Calculated properties

We ran r²SCAN+rVV10 on KCeAuS3 (space group Cmcm) and found that its me* is 41.00 m₀.